Simulation summary

[DFT (PBEsol)] Mg6ZnCdO8 in Cm: mean electron mass = 0.29 electron masses
[GFN1-xTB (tight binding)] B12P6As3Bi2Sb in Pm: mean electron mass = 0.54 electron masses
[DFT (PBE)] V3NbO10 in Amm2, #38: mean electron mass = 1.46 electron masses
[DFT (PBE)] Hf2ZrSnO8 in P1, #1: mean electron mass = 1.44 electron masses
[DFT (PBEsol)] Zn6TeS2Se3 in C2, #5: mean electron mass = 0.11 electron masses
[r2SCAN meta-GGA] Sc2AlN3 in Immm, #71: mean electron mass = 0.34 electron masses
[r²SCAN+D3(BJ)] tetradymite Bi2Te2S, 2D sheet, 2L: mean electron mass = 0.10 electron masses
[SCAN] Ge3Si5 in Cm: mean electron mass = 0.26 electron masses
[r²SCAN+rVV10] alpha-vanadium(V) oxide, 2D sheet, layer count 1: mean electron mass = 2.53 electron masses
[PBE+U] CdZn3SO3 in Pm, #6: mean electron mass = 0.17 electron masses
[MS2] ordered BiSeI0.5Br0.5 in Pmn2_1, #31 (remark: doubtful: it relaxed to a cell whose proportions differ from the given one's by over 8%): mean electron mass = 0.46 electron masses
[GLLB-SC] Hf3SeS5 in P31m, #157: mean electron mass = 0.61 electron masses
[AM05] ordered Mg0.5Zn0.5SiO3 in R3, #146: mean electron mass = 0.38 electron masses
[DFT (PBEsol)] NaAg2In3S6 in C2/m, #12 (remark: doubtful): mean electron mass = 0.37 electron masses
[DFT (PBEsol)] YAl2GaN4 in P2/m: mean electron mass = 0.27 electron masses
[PBE+D3(BJ)] InAlS3 in Cm, #8, 2D sheet, 2L (remark: doubtful): mean electron mass = 0.44 electron masses
[DFT (PBEsol)] HfGeO4 (hafnium germanate) in P2_1/c, #14: mean electron mass = 0.42 electron masses
[r²SCAN+D4] AsPS3 in P2_1/c, #14: mean electron mass = 0.94 electron masses
[r²SCAN+D3(BJ)] Sb2SeTe2 in R3m, #160, 2D sheet, 2L: mean electron mass = 0.12 electron masses
[GLLB-SC] ordered WS1.5Se0.5 in P2/m, #10, 2D sheet, layer count 1: mean electron mass = 0.36 electron masses
[WC] SnGe2O6 in C2: mean electron mass = 0.59 electron masses
[DFT-LDA] ordered Ga0.8Al0.2P in I-4m2, #119 (remark: doubtful): mean electron mass = 0.37 electron masses
[vdW-DF2] ordered W0.5Mo0.5S1.5Te0.5 in Pmn2_1, #31: mean electron mass = 0.62 electron masses
[PBEsol+D3(BJ)] ordered Mg1.5Zn0.5Si0.5Ge0.5O4 in P3m1, #156: mean electron mass = 0.36 electron masses